formula, case, method, remark, interaction potential at an internuclear distance of 2.8 Å [eV], interaction potential at an internuclear distance of 3 Å [eV], interaction potential at an internuclear distance of 3.25 Å [eV]
an isolated pair of neutral Ne and As atoms, "lowest electronic state found, relative to the separate atoms", scalar-relativistic r2SCAN, not checked against measurements, 0.123, 0.056, 0.017